DFT results

CH<sub>4</sub>* on tetragonal MoSi<sub>2</sub>(110) (Mo/Si termination)
functional: optB88-vdW//rev-vdW-DF2
remark: the same calculation in rev-vdW-DF2 missed its lab check on binding energies
harmonic free energy of adsorption at 10 Pa (200 °C): 0.65 eV
harmonic free energy of adsorption at 10 Pa (300 °C): 0.83 eV
harmonic free energy of adsorption at 10 Pa (400 °C): 1.01 eV

InMe3 adsorbed on Si(100)-(2×1), with one NH2 and one H on each dimer, and every NH2 on the same side of the row, associative (non-dissociative) adsorption at 0.85 nm⁻²
functional: r²SCAN+rVV10
net Bader charge on the adsorbate: -0.09 e
vacuum level shift on adsorption: 0.66 eV

non-crystalline InGaZnO<sub>4</sub>, Ga atom (with a share of the trapped electrons; neighbours O at 1.92, 1.96 and 1.97 Å; nearest metal Zn at 2.46 Å; 2.87 Å from the defect) at an O vacancy holding one H (charge -1; as H on metal; the missing O was bonded to 1 In, 2 Ga and 1 Zn; nearest metals Zn at 1.8 Å, Ga at 2.2 Å, Ga at 2.4 Å, In at 2.5 Å and Ga at 2.9 Å)
functional: r²SCAN
remark: such values missed their lab check; a learned potential made the glass; it may ionize in a larger cell; metals trap two of the electrons, and in HSE06 such forms are almost never as stable as charge +1; includes a lasting rearrangement of the glass
quadrupole coupling C_Q of ⁷¹Ga: -25.1 MHz
field-gradient asymmetry η: 0.74

AlI_ads + H_ads → Al_ads + HI_ads on the (111) surface of molybdenum
functional: RPBE//rev-vdW-DF2
remark: this method puts whole depositions too far uphill
reaction energy (each species adsorbed separately): 1.90 eV

electron-induced heterolysis C<sub>2</sub>H<sub>5</sub> → CH<sub>3</sub>⁺ + CH<sub>2</sub>⁻ in the gas phase, parent molecule: ethyl radical
functional: CCSD(T)//ωB97X-D3(BJ)
remark: not checked against measurements
thermochemical threshold energy at 0 K: 13.37 eV

CH<sub>2</sub>CHNH<sub>2</sub>(a) → CHCHNH<sub>2</sub>(a) + H(a) on NiAl(110)-Al/Ni
functional: rev-vdW-DF2
remark: not checked against measurements
reaction energy (each species adsorbed separately): 0.05 eV

amorphous oxide with a metal composition of In:Ga:Zn = 1:3:6, O atom (bonded to 1 Ga and 2 Zn; 2.73 Å from the defect) at an O vacancy holding one H (charge -1; as H on metal; the missing O was bonded to 1 Ga and 3 Zn; nearest metals Ga at 1.8 Å, Zn at 1.9 Å, Zn at 2.2 Å, Zn at 2.6 Å and Zn at 3.3 Å)
functional: r²SCAN
remark: such values missed their lab check; a learned potential made the glass; metals trap two of the electrons, and in HSE06 such forms are almost never as stable as charge +1
quadrupole coupling C_Q of ¹⁷O: 4.56 MHz
field-gradient asymmetry η: 0.81

Al<sub>2</sub>O<sub>3</sub>, PKA on the Al sublattice, corundum-type, 190-atom simulation cell at 0 K, primary knock-on atom bonded to 6 O, launched ~3° off [11-20] and 29° off the vector to a bonded neighbour, aimed to miss the Al atom 4.8 Å ahead by 0.2 Å
functional: r²SCAN molecular dynamics
remark: this method missed its lab check in oxides
threshold displacement energy (for any lasting damage): 41.0 eV
threshold displacement energy (for a Frenkel pair, not necessarily of the struck atom): 41.0 eV

isolated Li⁰–Ni⁰ atom pair, b = 0 trajectory on the lowest electronic state found, as a function of relative translational energy
functional: scalar-relativistic CCSD(T)
remark: not checked against measurements; less sure, as one determinant describes the pair poorly
distance of closest approach (at 3 eV): 1.295 Å
distance of closest approach (at 10 eV): 1.031 Å

LuZnSn2 (P4/nmm), r2SCAN structure
functional: LAK
product ρλ of resistivity and mean free path (constant mean free path, along a): 12.6 ×10⁻¹⁶ Ω m²
product ρλ of resistivity and mean free path (constant mean free path, along c): 20.2 ×10⁻¹⁶ Ω m²
product ρλ of resistivity and mean free path (constant mean free path, from the conductivity's mean over directions): 14.4 ×10⁻¹⁶ Ω m²

(0001)-oriented cobalt with a clean surface, etch step CCl4(g) → CCl3 (on 2 Co) + Cl (on 3 Co), where the CCl3 is held only through its Cl, with no bond from its C to the surface (CCl4 breaking its C-Cl bond), surface unit cell of 0.84 nm²
functional: r²SCAN+rVV10
remark: not checked against measurements; no saddle was found; the barrier from the intact adsorbed state is unknown
activation barrier (from the start of the path): 0.00 eV

interstitial metal impurity, Ru, in hydrogenated amorphous Si with 10 at.% H, q = -1 e, Fermi level in mid-gap, arithmetic mean over the global-minimum sites of the cells
functional: HSE06 on r²SCAN geometries
remark: not checked against measurements; a learned potential made the glass; an electronic state is unsure; the glass settled further in some cells
solution energy (against a free Ru atom): -6.20 eV

Mg in place of one Ir atom 4.4 Å below the Ir(111) surface
functional: r²SCAN+rVV10 on rescaled rev-vdW-DF2 geometries
remark: the same calculation in rev-vdW-DF2 missed its lab check on pure metals
substitution energy (Mg taken from solid Mg, Ir returned to solid Ir): -0.59 eV

interstitial O in amorphous In-Ga-O with an In/Ga atomic ratio of 1/1, at a site where it rests at charge 0 as a peroxide ion, with O bonded to Ga at 1.96 Å, Ga at 2.01 Å, and O bonded to Ga at 1.89 Å
functional: HISS
remark: a learned potential made the glass; not checked against measurements, and a related check on crystals missed; a single hole may be bound too weakly; one site in one model
effective correlation energy U: -0.63 eV

gas-phase reaction Ru(acac)3 → Ru(acac)2(CH3) + CH3C(O)CHCO, acac: acetylacetonate
functional: rev-vdW-DF2//PBE0-D3(BJ)
remark: not checked against measurements
reaction enthalpy at 298 K: 227.5 kJ/mol

the gas-phase ion-pair formation e⁻ + SiH2(OMe2) → SiH2⁻ + Me2O⁺ + e⁻
functional: CCSD(T)//ωB97X-D3(BJ)
remark: not checked against measurements
thermochemical threshold energy at 0 K: 9.68 eV